Simulation summary

Sr4In2Au6SnGe7 (I-42m)
functional: r²SCAN
V/N: 22.5 A^3/atom